Computed values

Q: What does DFT (r2SCAN) give for Sc₂AgGa₃ in Pmm2?
A: The formation enthalpy is -0.57 eV atom⁻¹.

Q: What does DFT (r2SCAN) give for Cs₃RbN₆I₂ in P4?
A: The formation enthalpy is -0.76 eV atom⁻¹.

Q: What does r2SCAN+SOC give for AgBSe₂ in C2/m (remark: doubtful: it includes the strain energy of another functional's geometry)?
A: The formation enthalpy is -0.12 eV atom⁻¹.

Task: estimate the SCAN result for WTiSiGe₃ in C2 (remark: doubtful: it includes the strain energy of another functional's geometry).
Answer: formation enthalpy -0.18 eV atom⁻¹

Q: What does DFT (PBEsol) give for Ba₅CaGa₂O₂ in I4/mmm?
A: The formation enthalpy is -1.22 eV atom⁻¹.

Task: estimate the SevenNet-l3i5 (machine-learned potential) result for MgHfIrRh in F4̄3m.
Answer: formation enthalpy -0.88 eV atom⁻¹

Task: estimate the vdW-DF-cx result for NbRuIr in P6₃/mmc.
Answer: formation enthalpy -0.35 eV atom⁻¹

Q: What does AM05 give for HfZrB₄ in P6/mmm?
A: The formation enthalpy is -1.10 eV atom⁻¹.